DFT results

gaseous TeMe2⁺, doublet, cation of: dimethyltellurium | ωB97X-D3(BJ) | ZPVE 1.999 eV
gaseous GeHEt3, name: triethylgermane | ωB97X-D3(BJ) | ZPVE 5.599 eV
gaseous InCl(NH2)⁻, singlet, anion of: amidochloroindium | ωB97X-D3(BJ) | ZPVE 0.659 eV | ω_min (harmonic) 131 1/cm | harmonic wavenumber of the highest-frequency mode 3636 1/cm
gaseous Mg(NMe2)⁻, singlet, anion of: (dimethylamido)magnesium | ωB97X-D3(BJ) | ZPVE 2.165 eV